DFT results

DFT-PBEsol gives NaHoS2 in R-3m (remark: not the ground state) a largest spin moment on one atom of 3.820 μB.
DFT-PBEsol predicts that orthorhombic FeSeO₄ (ferrous selenate) in #31 (remark: not the ground state) has a largest spin moment on one atom of 3.469 μB.
LDA+U gives monoclinic FeSeO₃F in #14 (remark: not the ground state) a largest spin moment on one atom of 4.187 μB.
HISS predicts that the (11-20) surface of RbCoBiCl6 in P312 (13.4 Å film) has a largest spin moment on one atom of 2.755 μB.